Calculated properties

* Sb3AsTe6 [R3m]: r2SCAN+D4 magnetic moment per atom 0.0 μB per atom